With detailed balance with unit sticking on optB88-vdW//rev-vdW-DF2, we obtain for Al(CH3)3_ads on molybdenum (321) (remark: the same calculation in rev-vdW-DF2 missed its lab check on binding energies; some starts fell apart, so it may be short-lived) a log10 of the desorption rate constant in s⁻¹ at 200 °C of -6.7, a log10 of the desorption rate constant in s⁻¹ at 300 °C of -2.4 and a log10 of the desorption rate constant in s⁻¹ at 400 °C of 0.6. Calculations on cymene adsorbed on Ru(0001) (cymene: p-cymene) with detailed balance with unit sticking on rev-vdW-DF2 (remark: this method missed its lab check on binding energies) yield a log10 of the desorption rate constant in s⁻¹ at 200 °C of -10.2, a log10 of the desorption rate constant in s⁻¹ at 300 °C of -5.0 and a log10 of the desorption rate constant in s⁻¹ at 400 °C of -1.4. Calculations on the CH3N(CH3)CH2CH2NCH2 adsorbate on the Ni/Si-terminated NiSi(111) facet with detailed balance with unit sticking on optB88-vdW//rev-vdW-DF2 (remark: the same calculation in rev-vdW-DF2 missed its lab check on binding energies) yield a log10 of the desorption rate constant in s⁻¹ at 200 °C of -8.2, a log10 of the desorption rate constant in s⁻¹ at 300 °C of -3.2 and a log10 of the desorption rate constant in s⁻¹ at 400 °C of 0.3. With detailed balance with unit sticking on optB88-vdW//rev-vdW-DF2, we obtain for SiHCl3 adsorbed on Ru/Si-terminated CsCl-type RuSi(110) (remark: the same calculation in rev-vdW-DF2 missed its lab check on binding energies; some starts fell apart, so it may be short-lived) a log10 of the desorption rate constant in s⁻¹ at 200 °C of 12.1, a log10 of the desorption rate constant in s⁻¹ at 300 °C of 12.6 and a log10 of the desorption rate constant in s⁻¹ at 400 °C of 13.0. Calculations on CH3NCH2 adsorbed on the Al-terminated θ-CuAl2(001) surface with detailed balance with unit sticking on r²SCAN+rVV10//rev-vdW-DF2 (remark: the same calculation in rev-vdW-DF2 missed its lab check on binding energies) yield a log10 of the desorption rate constant in s⁻¹ at 200 °C of -9.7, a log10 of the desorption rate constant in s⁻¹ at 300 °C of -4.9 and a log10 of the desorption rate constant in s⁻¹ at 400 °C of -1.5. With detailed balance with unit sticking on r²SCAN+rVV10//rev-vdW-DF2, we obtain for C2H4 adsorbed on Si-terminated tetragonal MoSi2(112) (remark: the same calculation in rev-vdW-DF2 missed its lab check on binding energies) a log10 of the desorption rate constant in s⁻¹ at 200 °C of 1.6, a log10 of the desorption rate constant in s⁻¹ at 300 °C of 4.3 and a log10 of the desorption rate constant in s⁻¹ at 400 °C of 6.1. With detailed balance with unit sticking on r²SCAN+rVV10//rev-vdW-DF2, we obtain for SiCl3N(CH3)2 on the Si-terminated (10-12) surface of TaSi2 (remark: the same calculation in rev-vdW-DF2 missed its lab check on binding energies) a log10 of the desorption rate constant in s⁻¹ at 200 °C of 10.5, a log10 of the desorption rate constant in s⁻¹ at 300 °C of 11.7 and a log10 of the desorption rate constant in s⁻¹ at 400 °C of 12.5. Calculations on SiH3Br adsorbed on Si-terminated ZrSi2(021) (axes c < a < b) with detailed balance with unit sticking on rev-vdW-DF2 (remark: this method missed its lab check on binding energies) yield a log10 of the desorption rate constant in s⁻¹ at 200 °C of 10.9, a log10 of the desorption rate constant in s⁻¹ at 300 °C of 11.7 and a log10 of the desorption rate constant in s⁻¹ at 400 °C of 12.3. Calculations on NbCl3 on the Si-terminated (10-12) surface of NbSi2 with detailed balance with unit sticking on rev-vdW-DF2 (remark: this method missed its lab check on binding energies; the surface itself rearranges) yield a log10 of the desorption rate constant in s⁻¹ at 200 °C of -26.4, a log10 of the desorption rate constant in s⁻¹ at 300 °C of -18.5 and a log10 of the desorption rate constant in s⁻¹ at 400 °C of -13.0. Calculations on Zn adatom on Co(0001) with detailed balance with unit sticking on r²SCAN+rVV10//rev-vdW-DF2 (remark: the same calculation in rev-vdW-DF2 missed its lab check on binding energies) yield a log10 of the desorption rate constant in s⁻¹ at 200 °C of -4.6, a log10 of the desorption rate constant in s⁻¹ at 300 °C of -1.5 and a log10 of the desorption rate constant in s⁻¹ at 400 °C of 0.8. Calculations on the CH3CH2CH2CH3 adsorbate on the Al/Ir-terminated IrAl(110) facet with detailed balance with unit sticking on optB88-vdW//rev-vdW-DF2 (remark: the same calculation in rev-vdW-DF2 missed its lab check on binding energies) yield a log10 of the desorption rate constant in s⁻¹ at 200 °C of 10.6, a log10 of the desorption rate constant in s⁻¹ at 300 °C of 11.4 and a log10 of the desorption rate constant in s⁻¹ at 400 °C of 12.0. Calculations on the Al(C2H5)Cl2 adsorbate on the Al/Co-terminated CoAl(110) facet with detailed balance with unit sticking on r²SCAN+rVV10//rev-vdW-DF2 (remark: the same calculation in rev-vdW-DF2 missed its lab check on binding energies; some starts fell apart, so it may be short-lived; the slab's lower magnetic state isn't used) yield a log10 of the desorption rate constant in s⁻¹ at 200 °C of -3.2, a log10 of the desorption rate constant in s⁻¹ at 300 °C of 0.3 and a log10 of the desorption rate constant in s⁻¹ at 400 °C of 2.8. With detailed balance with unit sticking on r²SCAN+rVV10//rev-vdW-DF2, we obtain for SiCl3F on Si-terminated MnP-type RhSi(011), axes b < a < c (remark: the same calculation in rev-vdW-DF2 missed its lab check on binding energies) a log10 of the desorption rate constant in s⁻¹ at 200 °C of 11.5, a log10 of the desorption rate constant in s⁻¹ at 300 °C of 12.2 and a log10 of the desorption rate constant in s⁻¹ at 400 °C of 12.6. Calculations on the NO adsorbate on the Co/Si-terminated CoSi2(110) facet with detailed balance with unit sticking on rev-vdW-DF2 (remark: this method missed its lab check on binding energies) yield a log10 of the desorption rate constant in s⁻¹ at 200 °C of -6.2, a log10 of the desorption rate constant in s⁻¹ at 300 °C of -2.4 and a log10 of the desorption rate constant in s⁻¹ at 400 °C of 0.3. With detailed balance with unit sticking on optB88-vdW//rev-vdW-DF2, we obtain for Al(CH3CH(CH2)CH3)2(iPr-amd) adsorbed on Al/Ni-terminated NiAl(110) (iPr-amd: N,N'-diisopropylacetamidinate) (remark: the same calculation in rev-vdW-DF2 missed its lab check on binding energies) a log10 of the desorption rate constant in s⁻¹ at 200 °C of 5.2, a log10 of the desorption rate constant in s⁻¹ at 300 °C of 7.6 and a log10 of the desorption rate constant in s⁻¹ at 400 °C of 9.2. With detailed balance with unit sticking on rev-vdW-DF2, we obtain for AlBrCl2 on the Al-terminated (110) surface of Al3Ta (remark: this method missed its lab check on binding energies) a log10 of the desorption rate constant in s⁻¹ at 200 °C of -7.2, a log10 of the desorption rate constant in s⁻¹ at 300 °C of -3.0 and a log10 of the desorption rate constant in s⁻¹ at 400 °C of -0.1.